Simulation summary

| formula | system | theory | remark | work function with the adsorbate [eV] |
|---|---|---|---|---|
| Ru(0001) with a quarter monolayer of atomic oxygen adsorbed at hcp hollows in a (2×2) arrangement | intact adsorbed HfCp2Cl2, 0.99 nm⁻² coverage | r2SCAN on r2SCAN+rVV10 geometries | - | 3.83 |
| bare Mo(110) | reacted MoO2Cl2 (split into ClMo (on Mo), 2 × O (on Mo) and Cl (on Mo)), coverage 0.89 per nm² | r2SCAN on r2SCAN+rVV10 geometries | other products may be lower | 5.22 |
| Ir(111) with a quarter monolayer of O adsorbed at fcc hollows in a (2×2) pattern | intact adsorbed C2H4, 0.98 nm⁻² coverage | r2SCAN on r2SCAN+rVV10 geometries | - | 5.19 |